{"compound": "In₅GaTeSe₅", "space_group": "Cm, No. 8", "system": "atomically thin sheet, layer count 2", "method": "DFT (LDA)", "remark": "doubtful", "IP [eV]": 5.56}
{"compound": "thallium(I) triiodide(001) slab", "space_group": "Pnma, No. 62", "system": "19.1 Å slab", "method": "HSE12", "IP [eV]": 6.98}
{"compound": "GeSi₅(010) slab", "space_group": "P2₁/m, No. 11", "system": "5.8-Å-thick slab passivated with hydrogen", "method": "r²SCAN+rVV10", "IP [eV]": 4.94}
{"compound": "La₂TaN₃O(100) slab", "space_group": "Immm, No. 71", "system": "7.9 Å slab", "method": "r²SCAN+rVV10", "IP [eV]": 3.08}
{"compound": "RbMgMnCl6", "space_group": "C2", "system": "(100) surface, 13.0 Å film", "method": "r²SCAN+rVV10", "IP [eV]": 7.18}
{"compound": "In₆Ga₂TeSe₇", "system": "Cd dopant on an In site (site 3 of 6) in a sheet, 1 in every 12 substituted", "method": "r²SCAN+D3(BJ)", "IP [eV]": 5.93}
{"compound": "CdHg₂S₂Se(010) slab", "space_group": "Cmc2₁, No. 36", "system": "10.9 Å slab", "method": "N12-SX", "IP [eV]": 5.91}
{"compound": "Ca₂MgSe₃(100) slab", "space_group": "Immm, No. 71", "system": "6.1 Å slab", "method": "PBEsol+D3(BJ)", "IP [eV]": 4.13}
{"compound": "SrAg₂GeS₄(110) slab", "space_group": "Pmn2₁, No. 31", "system": "10.6 Å slab", "method": "DFT (r2SCAN)", "IP [eV]": 5.14}
{"compound": "LiCdBO3", "space_group": "P-1", "system": "(110) surface, 8.8 Å film", "method": "hybrid DFT (HSE06)", "IP [eV]": 6.26}
{"compound": "ordered Cd₀.₆Zn₀.₄S", "system": "(100)-oriented slab, thickness ≈ 8 Å, indexed as {110} in the underlying cubic cell", "method": "sX-LDA", "IP [eV]": 6.78}
{"compound": "Cs2SrSn2S4", "space_group": "C2/m", "system": "(110) surface, 7.9 Å film", "method": "hybrid DFT (HSE06)", "IP [eV]": 4.25}
{"compound": "orthorhombic lanthanum yttrium oxide(100) slab", "space_group": "Pnma, No. 62", "system": "12.1 Å slab", "method": "vdW-DF-cx", "IP [eV]": 5.05}
{"compound": "WV2O6", "space_group": "P42/mnm", "system": "(001) surface, 8.6 Å film", "method": "hybrid DFT (HSE06)", "IP [eV]": 4.59}
{"compound": "Pb₄GeTe₅(110) slab", "space_group": "I4, No. 79", "system": "14.2 Å slab", "method": "HSEsol", "IP [eV]": 4.85}
{"compound": "SnSi₆C(010) slab", "space_group": "Cm, No. 8", "system": "7.3 Å slab", "method": "HSEsol", "IP [eV]": 4.76}